With r2SCAN+U, we obtain for spinel MgCo2O4 (at a temperature of 600 K) a cubic anharmonicity of the forces at classical thermal amplitudes as a percentage of the harmonic term of 18, a Γ_4ph as a percentage of Γ_total for heat-carrying phonons of 5 and an off-diagonal contribution to lattice thermal conductivity in percent of 3.
With r2SCAN+U, we obtain for trigonal ordered Ba0.5Ca0.5Fe2O4 (#162) (at a temperature of 300 K) a cubic anharmonicity of the forces at classical thermal amplitudes as a percentage of the harmonic term of 19, a Γ_4ph as a percentage of Γ_total for heat-carrying phonons of 16 and an off-diagonal contribution to lattice thermal conductivity in percent of 18.
Calculations on orthorhombic Sr5As2OSe (#36) (at a temperature of 300 K) with r2SCAN+rVV10 yield a cubic anharmonicity of the forces at classical thermal amplitudes as a percentage of the harmonic term of 18, a Γ_4ph as a percentage of Γ_total for heat-carrying phonons of 8 and an off-diagonal contribution to lattice thermal conductivity in percent of 17.
Calculations on rhombohedral MgNiO3 (#148) (at a temperature of 600 K) with r2SCAN+U yield a cubic anharmonicity of the forces at classical thermal amplitudes as a percentage of the harmonic term of 17, a Γ_4ph as a percentage of Γ_total for heat-carrying phonons of 7 and an off-diagonal contribution to lattice thermal conductivity in percent of 4.